Simulation summary

DFT (r2SCAN) gives a slab model of the (101) surface of Sc<sub>3</sub>CuAl<sub>2</sub> (about 12 Å thick ({310} on the underlying cubic axes)) a density of states within about 0.2 eV of the Fermi level of 0.585 states/eV per atom.

DFT (LDA) predicts that the (11-20) face of YNi<sub>2</sub>CuGa<sub>4</sub> (R-3m) (6.1 Å film) has a density of states within about 0.2 eV of the Fermi level of 0.447 states/eV per atom.

DFT (r2SCAN) gives the (10-10) face of Ta<sub>4</sub>W<sub>2</sub>Mo<sub>3</sub> (P-3m1) (15.6 Å film) a density of states within about 0.2 eV of the Fermi level of 0.758 states/eV per atom.

hybrid DFT (HSE06) predicts that the (010) face of Y<sub>6</sub>C<sub>2</sub>N (C2/m) (3.5 Å film) has a density of states within about 0.2 eV of the Fermi level of 0.660 states/eV per atom.

v2-sregTM gives Pd4NiIn5 (P4/mmm) a density of states within about 0.2 eV of the Fermi level of 0.351 states/eV per atom.

DFT (PBEsol) gives the (010) face of Ir<sub>2</sub>Si (Pnma) (6.0 Å film) a density of states within about 0.2 eV of the Fermi level of 0.843 states/eV per atom.

optPBE-vdW predicts that HfZr<sub>4</sub>CN<sub>4</sub> (Imm2) has a density of states within about 0.2 eV of the Fermi level of 0.322 states/eV per atom.

hybrid DFT (HSE06) gives the (110) face of Nb<sub>3</sub>In (P4/mmm) (4.8 Å film) a density of states within about 0.2 eV of the Fermi level of 0.957 states/eV per atom.

TM predicts that TiVMo<sub>2</sub>N<sub>4</sub> (P-6m2) has a density of states within about 0.2 eV of the Fermi level of 0.406 states/eV per atom.

DFT (PBEsol) gives the (100) face of In<sub>2</sub>GaTe<sub>3</sub> (I4/mmm) (8.6 Å film) a density of states within about 0.2 eV of the Fermi level of 0.419 states/eV per atom.

DFT (LDA) predicts that a slab model of the (110) surface of Ru<sub>4</sub>CuAl<sub>5</sub> (about 9 Å thick ({310} on the underlying cubic axes)) has a density of states within about 0.2 eV of the Fermi level of 0.714 states/eV per atom.

hybrid DFT (HSE06) predicts that ScCoCuIn (F-43m) has a density of states within about 0.2 eV of the Fermi level of 0.217 states/eV per atom and a spin polarisation near the Fermi level of 25.54 %.

DFT (r2SCAN) gives the (11-20) face of V<sub>2</sub>Ru<sub>3</sub>Ge<sub>2</sub> (R3m) (4.1 Å film) a density of states within about 0.2 eV of the Fermi level of 0.739 states/eV per atom.

vdW-DF2 gives the (101) face of Ag<sub>2</sub>In (I4<sub>1</sub>/amd) (8.2 Å film) (remark: doubtful) a density of states within about 0.2 eV of the Fermi level of 0.389 states/eV per atom.

hybrid DFT (HSE06) predicts that a slab model of the (100) surface of RhNi<sub>3</sub> (about 8 Å thick ({0001} on the underlying hexagonal axes), with Co for the outermost Ni) has a density of states within about 0.2 eV of the Fermi level of 0.276 states/eV per atom, a spin polarisation near the Fermi level of -14.20 % and a largest spin moment on one atom of 2.328 μB.

r²SCAN+SOC gives AuCu<sub>2</sub>InSn<sub>4</sub> (P-3m1) a density of states within about 0.2 eV of the Fermi level of 0.418 states/eV per atom.

hybrid DFT (HSE06) gives the (101) surface of Co2ZnAl3 (P4/mmm) (8.2 Å film) a density of states within about 0.2 eV of the Fermi level of 0.306 states/eV per atom, a spin polarisation near the Fermi level of -9.60 % and a largest spin moment on one atom of 1.702 μB.

DFT (r2SCAN) gives the (100) face of MoNi<sub>5</sub> (Cmmm) (3.6 Å film) a density of states within about 0.2 eV of the Fermi level of 1.448 states/eV per atom.

DFT (PBEsol) predicts that the (110) face of MgAgSn (F-43m) (13.7 Å film) has a density of states within about 0.2 eV of the Fermi level of 0.482 states/eV per atom.

DFT (PBEsol) predicts that a slab model of the (110) surface of SnAu (about 15 Å thick, with In for the outermost Sn) has a density of states within about 0.2 eV of the Fermi level of 0.412 states/eV per atom.

DFT (PBEsol) predicts that a slab model of the (100) surface of Ta<sub>4</sub>Cr (about 7 Å thick ({210} on the underlying cubic axes), with Hf for the outermost Ta) has a density of states within about 0.2 eV of the Fermi level of 1.301 states/eV per atom.

r²SCAN+rVV10 predicts that the (010) face of MnCr<sub>2</sub>TeO<sub>8</sub> (Cmmm) (9.6 Å film) (remark: not the ground state) has a density of states within about 0.2 eV of the Fermi level of 0.170 states/eV per atom, a spin polarisation near the Fermi level of 100 % and a largest spin moment on one atom of 3.125 μB.

v2-sregTM predicts that the (110) face of Co<sub>2</sub>ZnGe (P4/mmm) (6.0 Å film) has a density of states within about 0.2 eV of the Fermi level of 0.907 states/eV per atom.

DFT (r2SCAN) gives the (110) surface of Rh2ZnGe (Fm-3m) (6.3 Å film) a density of states within about 0.2 eV of the Fermi level of 0.521 states/eV per atom.

DFT (r2SCAN) gives Ag<sub>4</sub>Sn (I4/m) a density of states within about 0.2 eV of the Fermi level of 0.249 states/eV per atom.

HISS gives a (010) film of Ti2Nb2In (about 11 Å thick (on the ordered crystal's own axes)) a density of states within about 0.2 eV of the Fermi level of 0.826 states/eV per atom.

DFT (PBEsol) predicts that Y3C2 (R-3m) has a density of states within about 0.2 eV of the Fermi level of 0.369 states/eV per atom, an elastic constant C11 of 163.4 GPa, an elastic constant C12 of 45.35 GPa, an elastic constant C13 of 12.01 GPa, an elastic constant C33 of 82.98 GPa and an elastic constant C44 of -0.09 GPa.

HSE12s+SOC gives the (110) face of Ca<sub>3</sub>Pd<sub>2</sub>As<sub>4</sub> (C2/m) (8.1 Å film) a density of states within about 0.2 eV of the Fermi level of 0.324 states/eV per atom.

WC predicts that Ca<sub>3</sub>Zn<sub>2</sub>Ge<sub>4</sub> (C2/m) has a density of states within about 0.2 eV of the Fermi level of 0.207 states/eV per atom.

HSEsol+SOC gives the (110) face of Sc<sub>2</sub>HfCu (P4/mmm) (6.7 Å film) a density of states within about 0.2 eV of the Fermi level of 0.904 states/eV per atom.

rev-vdW-DF2 predicts that a 2D slab of Ni<sub>2</sub>AsSe<sub>2</sub> (P6<sub>3</sub>/mmc) (4 layers) has a density of states within about 0.2 eV of the Fermi level of 0.569 states/eV per atom.

N12 predicts that the (11-20) surface of HfZr2MoC4 (R3m) (6.5 Å film) has a density of states within about 0.2 eV of the Fermi level of 0.392 states/eV per atom.